DFT results

crystal, space group, case, method, remark, result
Sc4Pd2AgIn, R-3m, "neutral Sc vacancy (8-fold site), 32-atom cell", HISS, -, density of states within about 0.4 eV of the Fermi level 0.483 states/eV per atom
tetragonal InPt2Mg, P4/mmm, "substitutional iron on the platinum site (FePt), 1/16 substitution", r²SCAN+rVV10, -, density of states within about 0.4 eV of the Fermi level 0.299 states/eV per atom; spin polarisation near the Fermi level -3.07 %; net spin moment of the cell 2.079 μB; largest spin moment on one atom 2.709 μB
TiIrRhGa, I-4m2, -, rev-vdW-DF2, -, density of states within about 0.4 eV of the Fermi level 0.306 states/eV per atom
Zr2Cu2GeSiP2, P-4m2, "neutral P-on-Cu antisite (site 2 of 2), 32-atom cell", r²SCAN+SOC, -, density of states within about 0.4 eV of the Fermi level 0.253 states/eV per atom
tetragonal ZrScTe, P4/nmm, "substitutional hafnium on the scandium site (HfSc), 1/8 substitution", mBEEF, -, density of states within about 0.4 eV of the Fermi level 0.653 states/eV per atom
rhombohedral In3MgCa4, R-3m, -, mBEEF, -, density of states within about 0.4 eV of the Fermi level 0.488 states/eV per atom
NbAu2, I4/mmm, "W substituting for Nb, 1 in 9", DFT-PBEsol, -, density of states within about 0.4 eV of the Fermi level 0.655 states/eV per atom
monoclinic W4Ti3HfAs8, Cm, -, DFT-PBEsol, -, density of states within about 0.4 eV of the Fermi level 0.429 states/eV per atom; energy of mixing from TiWAs2 and HfWAs2 in the Pmc21 structure 6.893 meV/atom
tetragonal AlZnY2, P4/mmm, "neutral hydrogen at an interstitial site (H_i), cell size N_atoms = 32", vdW-DF2, -, density of states within about 0.4 eV of the Fermi level 0.622 states/eV per atom
orthorhombic RuWO4, Cmmm, "neutral antisite ruthenium on the tungsten sublattice (RuW), cell size N_atoms = 24", revTPSS, -, density of states within about 0.4 eV of the Fermi level 0.469 states/eV per atom
Ta4Pt, P-1, -, rVV10, -, density of states within about 0.4 eV of the Fermi level 0.776 states/eV per atom
Ru3CuAl6, C2, -, DFT-HSE06, -, density of states within about 0.4 eV of the Fermi level 0.256 states/eV per atom
Cr3C2, R-3c, "W substituting for Cr, 1 in 24", DFT-HSE06, -, density of states within about 0.4 eV of the Fermi level 0.661 states/eV per atom
C15 Cr2Nb, Fd-3m, "substitutional palladium on the chromium site (PdCr), 1/16 substitution", DFT-HSE06, -, density of states within about 0.4 eV of the Fermi level 0.714 states/eV per atom
tetragonal PtMn2Ge, P4/mmm, "substitutional silicon on the germanium site (SiGe), 1/8 substitution", DFT-PBEsol, -, density of states within about 0.4 eV of the Fermi level 0.692 states/eV per atom; spin polarisation near the Fermi level -14.84 %; net spin moment of the cell 39.5 μB; largest spin moment on one atom 2.567 μB
monoclinic Co3Si2, C2/m, -, DFT-PBEsol, -, density of states within about 0.4 eV of the Fermi level 0.528 states/eV per atom
Mg3Zr2TaZn3Sn3, P-1, -, GAM, -, density of states within about 0.4 eV of the Fermi level 0.453 states/eV per atom
monoclinic Sn3TaS8, P2/m, "neutral copper at an interstitial site (Cu_i), cell size N_atoms = 24", BEEF-vdW, -, density of states within about 0.4 eV of the Fermi level 0.213 states/eV per atom
monoclinic AgWSr2O6, C2/m, "substitutional lanthanum on the strontium site (LaSr), 1/6 substitution", r²SCAN+D3(BJ)-ATM, -, density of states within about 0.4 eV of the Fermi level 0.205 states/eV per atom
monoclinic Au5InSb2, P21/m, "substitutional lead on the indium site (PbIn), 1/4 substitution", DFT-HSE06, -, density of states within about 0.4 eV of the Fermi level 0.305 states/eV per atom
tetragonal Rh2MoZr3, P4/mmm, -, SCAN, -, density of states within about 0.4 eV of the Fermi level 0.625 states/eV per atom
hexagonal Al3PtCa2, P63/mmc, "neutral platinum monovacancy (VPt), cell size N_atoms = 36", DFT-r2SCAN, -, density of states within about 0.4 eV of the Fermi level 0.371 states/eV per atom
monoclinic ReTa3S6Se2, Cm, "substitutional antimony on the selenium site (SbSe), 1/4 substitution", MS0, -, density of states within about 0.4 eV of the Fermi level 0.305 states/eV per atom
tetragonal CdPb2S2Se, I4/mmm, "substitutional aluminum on the lead site (AlPb), 1/10 substitution", DFT-r2SCAN, -, density of states within about 0.4 eV of the Fermi level 0.178 states/eV per atom
cubic V2U, Fd-3m, "neutral vanadium monovacancy (v_V), cell size N_atoms = 24", PBEsol+SOC, "doubtful: the average over energy may be far from the value at the Fermi level itself, and can even change the other way", density of states within about 0.4 eV of the Fermi level 1.840 states/eV per atom
MoPt, Pmma, -, TPSS, -, density of states within about 0.4 eV of the Fermi level 0.677 states/eV per atom
HfTe, P4/nmm, -, r²SCAN+D3(BJ), -, density of states within about 0.4 eV of the Fermi level 0.600 states/eV per atom
Mn3ZnC2, P63/mmc, "neutral Mn vacancy (3-fold site), 48-atom cell", DFT-PBEsol, -, density of states within about 0.4 eV of the Fermi level 0.582 states/eV per atom; spin polarisation near the Fermi level -10.05 %; net spin moment of the cell 38.67 μB; largest spin moment on one atom 1.938 μB
Ta2Mo3CrC6, P3m1, "neutral Mo vacancy (site 2 of 3), 48-atom cell", DFT-r2SCAN, -, density of states within about 0.4 eV of the Fermi level 0.448 states/eV per atom
MgLa2MoO6, C2/m, "Au substituting for Mg, 1 in 4", DFT-r2SCAN, -, density of states within about 0.4 eV of the Fermi level 0.199 states/eV per atom; spin polarisation near the Fermi level 99.82 %; net spin moment of the cell 7 μB; largest spin moment on one atom 1.010 μB
orthorhombic NiRh5Ta2, Pbam, "substitutional iron on the nickel site (FeNi), 1/4 substitution", DFT-HSE06, "doubtful: the cells may be in different spin or electronic states, so their differences needn't come from the stated change", density of states within about 0.4 eV of the Fermi level 0.302 states/eV per atom
tetragonal Ru2Ba3O7, I4/mmm, -, MS1, -, density of states within about 0.4 eV of the Fermi level 0.281 states/eV per atom; spin polarisation near the Fermi level -77.78 %; largest spin moment on one atom 1.385 μB